* cubic Hf3N4 [I-43d], Ir_Hf, 1-in-12 replacement: PBEsol+SOC (remark: doubtful: the moment doesn't fit the electron count, so bands are partly filled on this k-mesh) net spin moment of the cell 0.851 μB, largest spin moment on one atom 0.345 μB, largest orbital moment on one atom, in size 0.072 μB
* (11-20)-oriented AlCuZr surface [P-6m2], t_film = 6.3 Å: DFT (PBEsol) density of states within about 0.4 eV of the Fermi level 0.898 states/eV per atom
* Cd2Pb4Te5Se [C2/m]: HSE06 hybrid DFT hole mass (harmonic mean over directions) 0.193 m_e
* Mo2W3S7Se3 [Cm], 2D form, layer count 2: rVV10 cleavage energy 0.5 J/m²